According to r2SCAN+rVV10, layered hexagonal (held flat) GaN with Mg on 25% of the cation sites and Zr on 25% of the cation sites (stress-free, one quasi-random Ga24Mg12Zr12N48 cell) has an effective coordination number around Ga of 3.9, a mean interatomic distance from Ga to its bonded neighbors of 1.996 Å, an effective coordination number around Mg of 4.5, a mean interatomic distance from Mg to its bonded neighbors of 2.135 Å, an effective coordination number around Zr of 4.5 and a mean interatomic distance from Zr to its bonded neighbors of 2.112 Å. At the r2SCAN+rVV10 level, wurtzite GaN in which Mg replaces 18.8% of the cations and 6.25% of the N sites are left vacant for charge compensation (unstressed, disorder represented by a single Ga39Mg9N45 quasirandom cell) shows an effective coordination number around Ga of 3.8, a mean interatomic distance from Ga to its bonded neighbors of 1.937 Å, an effective coordination number around Mg of 3.5, a mean interatomic distance from Mg to its bonded neighbors of 2.031 Å, an effective coordination number around N of 3.9 and a mean interatomic distance from N to its bonded neighbors of 1.951 Å. At the r2SCAN+rVV10 level, wurtzite GaN alloyed with Ca and Ta at 33.3% and 16.7% of the cation sites, respectively (unstressed, disorder represented by a single Ga24Ca16Ta8N48 quasirandom cell) shows an effective coordination number around Ga of 3.6, a mean interatomic distance from Ga to its bonded neighbors of 1.952 Å, an effective coordination number around Ta of 3.9, a mean interatomic distance from Ta to its bonded neighbors of 1.956 Å, an effective coordination number around Ca of 3.9 and a mean interatomic distance from Ca to its bonded neighbors of 2.300 Å. According to r2SCAN+rVV10, layered hexagonal (held flat) GaN with Lu on 33.3% of the cation sites (stress-free, one quasi-random Ga32Lu16N48 cell) has an effective coordination number around Ga of 3.8, a mean interatomic distance from Ga to its bonded neighbors of 1.995 Å, an effective coordination number around Lu of 4.7, a mean interatomic distance from Lu to its bonded neighbors of 2.207 Å, an effective coordination number around N of 3.9 and a mean interatomic distance from N to its bonded neighbors of 2.053 Å. At the r2SCAN+rVV10 level, wurtzite GaN alloyed with Ca and Si at 12.5% and 12.5% of the cation sites, respectively (unstressed, disorder represented by a single Ga36Ca6Si6N48 quasirandom cell) shows an effective coordination number around Ga of 3.8, a mean interatomic distance from Ga to its bonded neighbors of 1.945 Å, an effective coordination number around Si of 3.9, a mean interatomic distance from Si to its bonded neighbors of 1.780 Å, an effective coordination number around Ca of 4.0 and a mean interatomic distance from Ca to its bonded neighbors of 2.244 Å. At the r2SCAN+rVV10 level, B-doped wurtzite GaN with B on 8.33% of cation sites ((0001) film, 0% biaxial strain, one Ga44B4N48 SQS) shows an effective coordination number around Ga of 4.0, a mean interatomic distance from Ga to its bonded neighbors of 1.938 Å, an effective coordination number around B of 3.9, a mean interatomic distance from B to its bonded neighbors of 1.650 Å, an effective coordination number around N of 3.7 and a mean interatomic distance from N to its bonded neighbors of 1.889 Å. According to r2SCAN+rVV10, zb-GaN:Hf with Hf on 18.8% of cation sites and compensating cation vacancies on 6.25% (unstressed, disorder represented by a single Ga36Hf9N48 quasirandom cell) has an effective coordination number around Ga of 3.9, a mean interatomic distance from Ga to its bonded neighbors of 1.950 Å, an effective coordination number around Hf of 3.9, a mean interatomic distance from Hf to its bonded neighbors of 2.043 Å, an effective coordination number around N of 3.7 and a mean interatomic distance from N to its bonded neighbors of 1.965 Å. At the r2SCAN+rVV10 level, wurtzite GaN alloyed with Sr and Zr at 25% and 25% of the cation sites, respectively (unstressed, disorder represented by a single Ga24Sr12Zr12N48 quasirandom cell) shows an effective coordination number around Ga of 3.8, a mean interatomic distance from Ga to its bonded neighbors of 1.968 Å, an effective coordination number around Sr of 4.2, a mean interatomic distance from Sr to its bonded neighbors of 2.501 Å, an effective coordination number around Zr of 3.8 and a mean interatomic distance from Zr to its bonded neighbors of 2.080 Å. According to r2SCAN+rVV10, cubic zinc-blende (F-43m) Ga0.75Sc0.25N with 6.25% O on the anion sublattice and compensating cation vacancies on 2.08% of cation sites (unstressed, disorder represented by a single Ga35Sc12N45O3 quasirandom cell) has an effective coordination number around Ga of 4.0, a mean interatomic distance from Ga to its bonded neighbors of 1.954 Å, an effective coordination number around Sc of 4.0, a mean interatomic distance from Sc to its bonded neighbors of 2.061 Å, an effective coordination number around N of 3.9 and a mean interatomic distance from N to its bonded neighbors of 1.977 Å. At the r2SCAN+rVV10 level, rutile TiO2 with 2 Ga_Ti and 2 H_i per 8-f.u. cell (energetically preferred among sampled configurations, mechanically free, P1 structure) (remark: not checked against measurements) shows an effective number of nearest neighbors around Ga of 6, a maximum Ga displacement from the ideal position of 0.04 Å, a maximum O displacement from the ideal position of 0.25 Å, a ⟨H–X⟩ bond length of 0.984 Å, a minimum H bond distance d_min of 0.982 Å and an effective number of nearest neighbors around H of 1. According to r2SCAN+rVV10, Mg-Si codoped zincblende GaN with 25% and 25% of the cations replaced, respectively (unstressed, disorder represented by a single Ga24Mg12Si12N48 quasirandom cell) has an effective coordination number around Ga of 3.8, a mean interatomic distance from Ga to its bonded neighbors of 1.939 Å, an effective coordination number around Si of 3.9, a mean interatomic distance from Si to its bonded neighbors of 1.768 Å, an effective coordination number around Mg of 3.9 and a mean interatomic distance from Mg to its bonded neighbors of 2.026 Å. At the r2SCAN+rVV10 level, Sc-doped wurtzite GaN with Sc on 12.5% of cation sites (unstressed, disorder represented by a single Ga42Sc6N48 quasirandom cell) shows an effective coordination number around Ga of 4.0, a mean interatomic distance from Ga to its bonded neighbors of 1.950 Å, an effective coordination number around Sc of 4.0, a mean interatomic distance from Sc to its bonded neighbors of 2.065 Å, an effective coordination number around N of 4.0 and a mean interatomic distance from N to its bonded neighbors of 1.961 Å. At the r2SCAN+rVV10 level, Ga-doped tetragonal (P42/nmc) Hf0.5Zr0.5O2 with Ga on 6.25% of cation sites and compensating vacancies on 1.56% of O sites (epitaxially strained to the (111) plane of the polar phase at +3% biaxial strain, in its own lowest-energy orientation, single Hf15Zr15Ga2O63 SQS) (remark: the tetragonal cell is distorted, and is tetragonal only on average) shows an effective coordination number around Ga of 4.2, a mean interatomic distance from Ga to its bonded neighbors of 1.904 Å, an effective coordination number around Hf of 6.0, a mean interatomic distance from Hf to its bonded neighbors of 2.103 Å, an effective coordination number around Zr of 6.6 and a mean interatomic distance from Zr to its bonded neighbors of 2.158 Å. At the r2SCAN+rVV10 level, antipolar orthorhombic (Pbca) ZrO2 with Ga on 6.25% of the cation sites, Sc on 6.25% of the cation sites and compensating vacancies on 3.12% of the O sites (stress-free, one quasi-random Zr28Ga2Sc2O62 cell) shows an effective coordination number around Ga of 5.5, a mean interatomic distance from Ga to its bonded neighbors of 1.996 Å, an effective coordination number around Zr of 6.6, a mean interatomic distance from Zr to its bonded neighbors of 2.140 Å, an effective coordination number around Sc of 6.0 and a mean interatomic distance from Sc to its bonded neighbors of 2.142 Å. At the r2SCAN+rVV10 level, gallium- and phosphorus-doped TiO2 anatase (1 Ga and 1 P in place of titanium in 16 formula units) (energetically preferred among sampled configurations, mechanically free, P1 structure) (remark: not checked against measurements) shows an effective number of nearest neighbors around Ga of 4.8, a maximum Ga displacement from the ideal position of 0.32 Å, a ⟨P–X⟩ bond length of 1.550 Å, a minimum P bond distance d_min of 1.521 Å, an effective number of nearest neighbors around P of 4 and a maximum P displacement from the ideal position of 0.48 Å. According to r2SCAN+rVV10, Sc-doped wurtzite GaN with Sc on 41.7% of cation sites ((0001) film, -2% biaxial strain, one Ga28Sc20N48 SQS) has an effective coordination number around Ga of 4.0, a mean interatomic distance from Ga to its bonded neighbors of 1.951 Å, an effective coordination number around Sc of 4.0, a mean interatomic distance from Sc to its bonded neighbors of 2.063 Å, an effective coordination number around N of 3.9 and a mean interatomic distance from N to its bonded neighbors of 1.990 Å. According to r2SCAN+rVV10, wurtzite GaN with Ti on 12.5% of the cation sites and compensating vacancies on 4.17% of the cation sites (stress-free, one quasi-random Ga40Ti6N48 cell) has an effective coordination number around Ga of 4.0, a mean interatomic distance from Ga to its bonded neighbors of 1.944 Å, an effective coordination number around Ti of 3.8, a mean interatomic distance from Ti to its bonded neighbors of 1.908 Å, an effective coordination number around N of 3.8 and a mean interatomic distance from N to its bonded neighbors of 1.939 Å. According to r2SCAN+rVV10, Ga-doped tetragonal (P42/nmc) Hf0.5Zr0.5O2 with Ga on 18.8% of cation sites and compensating vacancies on 4.69% of O sites (unstressed, disorder represented by a single Hf13Zr13Ga6O61 quasirandom cell) (remark: the tetragonal cell is distorted, and is tetragonal only on average) has an effective coordination number around Ga of 4.5, a mean interatomic distance from Ga to its bonded neighbors of 1.912 Å, an effective coordination number around Hf of 6.7, a mean interatomic distance from Hf to its bonded neighbors of 2.132 Å, an effective coordination number around Zr of 6.3 and a mean interatomic distance from Zr to its bonded neighbors of 2.132 Å. According to r2SCAN+rVV10, zinc blende GaN with Ca on 16.7% of the cation sites and Zr on 16.7% of the cation sites (stress-free, one quasi-random Ga32Ca8Zr8N48 cell) has an effective coordination number around Ga of 3.9, a mean interatomic distance from Ga to its bonded neighbors of 1.965 Å, an effective coordination number around Zr of 4.0, a mean interatomic distance from Zr to its bonded neighbors of 2.069 Å, an effective coordination number around Ca of 4.0 and a mean interatomic distance from Ca to its bonded neighbors of 2.286 Å. At the r2SCAN+rVV10 level, wurtzite GaN alloyed with Ca and Zr at 8.33% and 8.33% of the cation sites, respectively (unstressed, disorder represented by a single Ga40Ca4Zr4N48 quasirandom cell) shows an effective coordination number around Ga of 3.9, a mean interatomic distance from Ga to its bonded neighbors of 1.954 Å, an effective coordination number around Ca of 4.0, a mean interatomic distance from Ca to its bonded neighbors of 2.266 Å, an effective coordination number around Zr of 4.1 and a mean interatomic distance from Zr to its bonded neighbors of 2.075 Å. According to r2SCAN+rVV10, wurtzite GaN alloyed with Mg and Ta at 25% and 12.5% of the cation sites, respectively (unstressed, disorder represented by a single Ga30Mg12Ta6N48 quasirandom cell) has an effective coordination number around Ga of 3.9, a mean interatomic distance from Ga to its bonded neighbors of 1.951 Å, an effective coordination number around Ta of 4.0, a mean interatomic distance from Ta to its bonded neighbors of 1.948 Å, an effective coordination number around Mg of 3.9 and a mean interatomic distance from Mg to its bonded neighbors of 2.048 Å. At the r2SCAN+rVV10 level, zinc blende GaN with Ca on 4.17% of the cation sites and Nb on 2.08% of the cation sites (stress-free, one quasi-random Ga45Ca2NbN48 cell) shows an effective coordination number around Ga of 4.0, a mean interatomic distance from Ga to its bonded neighbors of 1.948 Å, an effective coordination number around Nb of 4.0, a mean interatomic distance from Nb to its bonded neighbors of 1.951 Å, an effective coordination number around Ca of 4.0 and a mean interatomic distance from Ca to its bonded neighbors of 2.221 Å. According to r2SCAN+rVV10, Ca-Hf codoped zincblende GaN with 25% and 25% of the cations replaced, respectively (unstressed, disorder represented by a single Ga24Ca12Hf12N48 quasirandom cell) has an effective coordination number around Ga of 3.8, a mean interatomic distance from Ga to its bonded neighbors of 1.975 Å, an effective coordination number around Hf of 3.9, a mean interatomic distance from Hf to its bonded neighbors of 2.049 Å, an effective coordination number around Ca of 3.9 and a mean interatomic distance from Ca to its bonded neighbors of 2.293 Å. According to r2SCAN+rVV10, Ga,Ta co-doped antipolar orthorhombic Pbca Hf0.5Zr0.5O2 with 3.12% Ga and 3.12% Ta on the cation sites (unstressed, disorder represented by a single Hf15Zr15GaTaO64 quasirandom cell) has an effective coordination number around Ga of 5.8, a mean interatomic distance from Ga to its bonded neighbors of 2.047 Å, an effective coordination number around Hf of 6.9, a mean interatomic distance from Hf to its bonded neighbors of 2.134 Å, an effective coordination number around Zr of 6.8 and a mean interatomic distance from Zr to its bonded neighbors of 2.145 Å. According to r2SCAN+rVV10, planar-constrained hexagonal h-GaN with 4.17% of the cations replaced by B (epitaxially strained to the (0001) plane of the wurtzite phase at -2% biaxial strain, single Ga46B2N48 SQS) has an effective coordination number around Ga of 3.1, a mean interatomic distance from Ga to its bonded neighbors of 1.835 Å, an effective coordination number around B of 3.0, a mean interatomic distance from B to its bonded neighbors of 1.464 Å, an effective coordination number around N of 2.9 and a mean interatomic distance from N to its bonded neighbors of 1.791 Å. At the r2SCAN+rVV10 level, Sc-doped wurtzite GaN with Sc on 8.33% of cation sites ((0001) film, +1% biaxial strain, one Ga44Sc4N48 SQS) shows an effective coordination number around Ga of 4.0, a mean interatomic distance from Ga to its bonded neighbors of 1.957 Å, an effective coordination number around Sc of 4.0, a mean interatomic distance from Sc to its bonded neighbors of 2.074 Å, an effective coordination number around N of 4.0 and a mean interatomic distance from N to its bonded neighbors of 1.964 Å. According to r2SCAN+rVV10, the layered hexagonal polymorph of GaN (kept unbuckled) containing 4.17% beryllium in its cation sublattice and 4.17% oxygen in its anion sublattice (unstressed, disorder represented by a single Ga46Be2N46O2 quasirandom cell) has an effective coordination number around Ga of 3.5, a mean interatomic distance from Ga to its bonded neighbors of 1.929 Å, an effective coordination number around Be of 3.0, a mean interatomic distance from Be to its bonded neighbors of 1.711 Å, an effective coordination number around N of 3.4 and a mean interatomic distance from N to its bonded neighbors of 1.917 Å. At the r2SCAN+rVV10 level, La-doped wurtzite GaN with La on 8.33% of cation sites (unstressed, disorder represented by a single Ga44La4N48 quasirandom cell) shows an effective coordination number around Ga of 4.0, a mean interatomic distance from Ga to its bonded neighbors of 1.956 Å, an effective coordination number around La of 4.1, a mean interatomic distance from La to its bonded neighbors of 2.326 Å, an effective coordination number around N of 3.8 and a mean interatomic distance from N to its bonded neighbors of 1.961 Å. According to r2SCAN+rVV10, La-doped wurtzite GaN with La on 16.7% of cation sites ((0001) film, +3% biaxial strain, one Ga40La8N48 SQS) has an effective coordination number around Ga of 3.9, a mean interatomic distance from Ga to its bonded neighbors of 1.991 Å, an effective coordination number around La of 4.2, a mean interatomic distance from La to its bonded neighbors of 2.383 Å, an effective coordination number around N of 3.5 and a mean interatomic distance from N to its bonded neighbors of 2.006 Å. According to r2SCAN+rVV10, wurtzite GaN alloyed with Mg and Sn at 8.33% and 8.33% of the cation sites, respectively (unstressed, disorder represented by a single Ga40Mg4Sn4N48 quasirandom cell) has an effective coordination number around Ga of 4.0, a mean interatomic distance from Ga to its bonded neighbors of 1.949 Å, an effective coordination number around Mg of 4.0, a mean interatomic distance from Mg to its bonded neighbors of 2.049 Å, an effective coordination number around Sn of 4.0 and a mean interatomic distance from Sn to its bonded neighbors of 2.050 Å. At the r2SCAN+rVV10 level, GaN with dual cation substitution by Zn (25%) and Ti (25%) in the layered-hexagonal (h-BN-type) phase, layers held planar (unstressed, disorder represented by a single Ga24Zn12Ti12N48 quasirandom cell) shows an effective coordination number around Ga of 4.0, a mean interatomic distance from Ga to its bonded neighbors of 1.972 Å, an effective coordination number around Zn of 4.0, a mean interatomic distance from Zn to its bonded neighbors of 2.052 Å, an effective coordination number around Ti of 4.1 and a mean interatomic distance from Ti to its bonded neighbors of 1.964 Å. According to r2SCAN+rVV10, Er-doped wurtzite GaN with Er on 41.7% of cation sites (unstressed, disorder represented by a single Ga28Er20N48 quasirandom cell) has an effective coordination number around Ga of 3.9, a mean interatomic distance from Ga to its bonded neighbors of 1.978 Å, an effective coordination number around Er of 4.0, a mean interatomic distance from Er to its bonded neighbors of 2.213 Å, an effective coordination number around N of 3.6 and a mean interatomic distance from N to its bonded neighbors of 2.042 Å.